Interstitial O in cubic Y2O3 in Ia-3 (charge 0, C1 symmetry) was studied in r2SCAN, where its O–O bond length at the defect equals 1.476 Å and its total spin magnetic moment equals 0 μB.